Calculated properties

| Crystal | Case | Method | Remark | Isotropic ¹⁷⁷Hf hyperfine coupling a [MHz] | Axial ¹⁷⁷Hf hyperfine coupling b (A∥ = a + 2b) [MHz] |
|---|---|---|---|---|---|
| monoclinic HfO2 | point defect La_Hf, charge 0, spin 1/2, about C1 symmetry, nucleus: Hf with 7 O at 2.00 to 2.30 Å, 2.1 Å from the atom with the most spin | DD-PBE0 on HSE06 geometries | the isotropic part lacks core polarization | -22.7 | -1.09 |